KBaTeF (P4/nmm) by r²SCAN+rVV10 → ΔEf -2.48 eV atom⁻¹
Bi2Te3 (R-3m), neutral Bi vacancy (V_Bi) by r²SCAN+rVV10 → change in net spin moment caused by a single vacancy 0.00 Bohr magnetons